DFT results

When orthorhombic KPd4P2 (Cmmm, #65) is calculated with r2SCAN+rVV10, the magnetic moment per atom is 0.00 μ_B/atom. When L12 Mn3Ir (Pm-3m, #221) is calculated with DFT-r2SCAN, the energy lowering from the most stable collinear to a non-collinear spin structure is 66.2 meV per magnetic atom, the energy lowering due to spin noncollinearity with the structure frozen is 67.3 meV per magnetic atom, the stabilisation energy of non-coplanar magnetic order with respect to the lowest-energy planar or collinear order is 0.0 meV per magnetic atom, the energy gain ΔE of the lowest spin order identified, collinear or noncollinear, vs. the candidate's own order is 66.2 meV per magnetic atom, the angle between the closest noncollinear magnetic moments is 120 deg and the m_net per magnetic atom (spins free to rotate) is 0.00 Bohr magnetons. When hexagonal Mo3Si4O8S6 (P-62m, #189) is calculated with r2SCAN+rVV10, the magnetic moment per atom is 0.00 μ_B/atom. When ScHfTe2 (P63/mmc) is calculated with DFT-r2SCAN, the heat of formation is -1.01 eV atom⁻¹.